At the DFT (LDA) level, a neutral Ta-site vacancy (V_Ta) in ditantalum silicide (Ta2Si) (space group I4/mcm) (24-atom cell) shows a mean radial shift ⟨Δr⟩ of the defect's first neighbours (negative if inward) of -0.021 Å and a greatest distance moved by any host atom of 0.174 Å.
At the DFT (PBEsol) level, a neutral Al antisite on the P site (Al_P) (site 7 of 7) in Al6GaP7 (space group Cm) (42-atom cell) shows a mean radial shift ⟨Δr⟩ of the defect's first neighbours (negative if inward) of 0.157 Å and a greatest distance moved by any host atom of 0.258 Å.
At the DFT (PBE) level, a neutral Al vacancy in MoAl12 (space group Im-3) (26-atom cell) shows a mean radial shift ⟨Δr⟩ of the defect's first neighbours (negative if inward) of -0.025 Å and a greatest distance moved by any host atom of 0.246 Å.
According to r2SCAN+D3(BJ), a neutral Se-site vacancy (V_Se) in S3SeSnTi (space group P3m1) (24-atom cell) has a mean radial shift ⟨Δr⟩ of the defect's first neighbours (negative if inward) of -0.044 Å and a greatest distance moved by any host atom of 0.647 Å.
According to DFT (PBEsol), a neutral Sr-site vacancy (V_Sr) in Ag4AsSbSr (space group R3m) (28-atom cell) has a mean radial shift ⟨Δr⟩ of the defect's first neighbours (negative if inward) of -0.017 Å and a greatest distance moved by any host atom of 0.148 Å.
According to DFT (PBE), a neutral Ge-site vacancy (V_Ge) in GeO8Si3 (space group P2/m) (48-atom cell) has a mean radial shift ⟨Δr⟩ of the defect's first neighbours (negative if inward) of 0.055 Å and a greatest distance moved by any host atom of 0.160 Å.
At the DFT (PBEsol) level, a neutral As antisite on the P site (As_P) in AsMg3P (space group Pmm2) (30-atom cell) shows a mean radial shift ⟨Δr⟩ of the defect's first neighbours (negative if inward) of 0.041 Å and a greatest distance moved by any host atom of 0.103 Å.
At the DFT (r2SCAN) level, a neutral Sb-on-Al antisite (site 1 of 2) in GaAl4Sb5 (space group Imm2) (30-atom cell) shows a mean radial shift ⟨Δr⟩ of the defect's first neighbours (negative if inward) of 0.268 Å and a greatest distance moved by any host atom of 0.331 Å.
According to DFT (PBEsol), a neutral Ge-site vacancy (V_Ge) (site 4 of 6) in Ge6Si5Sn (space group Cm) (36-atom cell) has a mean radial shift ⟨Δr⟩ of the defect's first neighbours (negative if inward) of -0.609 Å and a greatest distance moved by any host atom of 2.077 Å.
At the DFT (r2SCAN) level, a neutral Pt-on-Sb antisite in pyrite-type PtSb2 (space group Pa-3) (24-atom cell) shows a mean radial shift ⟨Δr⟩ of the defect's first neighbours (negative if inward) of -0.040 Å and a greatest distance moved by any host atom of 0.246 Å.
At the DFT (PBEsol) level, a neutral Si antisite on the Ti site (Si_Ti) (site 1 of 2) in Si8Ti3Zr (space group C222) (24-atom cell) shows a mean radial shift ⟨Δr⟩ of the defect's first neighbours (negative if inward) of 0.083 Å and a greatest distance moved by any host atom of 0.172 Å.
At the DFT (PBE) level, a neutral As-site vacancy (V_As) (site 2 of 3) in Al7As3P4 (space group R3m) (42-atom cell) shows a mean radial shift ⟨Δr⟩ of the defect's first neighbours (negative if inward) of -0.286 Å and a greatest distance moved by any host atom of 0.386 Å.